First-principles data

| formula | system | method | atomic charge of Ca from Bader analysis [e] | combined Bader charge of the ligands [e] | Δz of the Ca atom (positive outward) [Å] | shortest Ca-surface bond distance, d_min [Å] | Nb(Ca–surface), remaining |
|---|---|---|---|---|---|---|---|
| CaF2 (111) | top Ca atom (originally bonded to 7 F) carrying 1 TMEDA (TMEDA = tetramethylethylenediamine), 1.52 nm² surface cell | r2SCAN+rVV10 | 1.69 | 0.04 | 0.12 | 2.32 | 7 |